We ran r2SCAN meta-GGA on Si: the Si(001) surface with 1 Cl, 1 F and 2 H added, structure e4e2f5 and found that its energy relative to the initial configuration is 0.00 eV.